Calculated properties

formula & case & method & remark & ionisation energy (mean of both faces) [eV] & electron affinity (mean of both faces) [eV] & calculated band gap (counting any surface states) [eV] \\
\hline
a free-standing (100) film of 6 cation layers cut from cubic (Fm-3m) HfO2 & bare, held to its symmetry & r²SCAN+rVV10 & not checked against measurements; keeps its phase only while its symmetry is held; the k-mesh can miss a band edge & 6.88 & 4.36 & 2.5 \\